compound  space group  functional  result
orthorhombic AlCo₂Hf₂  Immm  DFT-r2SCAN  elastic stiffness C44 29.8 GPa; elastic stiffness C55 61.4 GPa; elastic stiffness C66 77.9 GPa
monoclinic Bi₆Au₅  C2/m  r²SCAN+rVV10  heat of formation 0.05 eV per atom
triclinic C₁₇H₁₂BrNO  P-1  r²SCAN+rVV10  elastic stiffness C45 0.1 GPa; elastic stiffness C46 0.0 GPa; elastic stiffness C56 0.5 GPa
tetragonal Al₈Fe₄Sr  I4/mmm  DFT-r2SCAN  absorptive part ε_2 of the interband dielectric function averaged from 800 to 2500 nm 33
monoclinic TaZrCa₂N₄  P2/m  DFT-r2SCAN  bulk modulus B_0 194 GPa
C13H11F6N4P  P21/m  r²SCAN+rVV10  C 2p electron count per atom (filled states) 2.7; occupied C 2p band centre relative to the VBM -4.66 eV; H 1s electron count per atom (filled states) 0.7; occupied H 1s band centre relative to the VBM -5.89 eV; P 3p electron count per atom (filled states) 0.8; occupied P 3p band centre relative to the VBM -7.69 eV
monoclinic PuMg₂Li₃O₆  C2/m  DFT-HSE06  calculated band-gap energy 3.15 eV
Y6Mg5Au  Cmmm  DFT-r2SCAN  g(E_F) 0.83 per eV per atom
trigonal HfInS₂  P3m1  r²SCAN+rVV10  absorption cross section per particle volume (C_abs/V) for a small sphere immersed in water, 400 to 700 nm 20 μm²/μm³; absorption cross section per particle volume (C_abs/V) for a small sphere immersed in water, 700 to 1350 nm 8.5 μm²/μm³
tetragonal copper manganese arsenide  P4/nmm  DFT-r2SCAN  modulus of elasticity in shear 35.7 GPa; Young's modulus 94.0 GPa; ν 0.32; density ρ 7.09 g cm⁻³; inverse volume compressibility 82.1 GPa; universal anisotropy index (5G_V/G_R + K_V/K_R − 6) 0.72
orthorhombic MnLaSrO₄  Cmcm  r²SCAN+U  elastic stiffness C11 230 GPa; elastic stiffness C12 120 GPa; elastic stiffness C13 78.6 GPa; elastic stiffness C22 202 GPa; elastic stiffness C23 126 GPa; elastic stiffness C33 230 GPa
hexagonal GaSrSi  P-6m2  DFT-r2SCAN  modulus of elasticity in shear 46.1 GPa; Young's modulus 110 GPa; ν 0.19; density ρ 4.30 g cm⁻³; inverse volume compressibility 56.6 GPa; universal anisotropy index (5G_V/G_R + K_V/K_R − 6) 0.21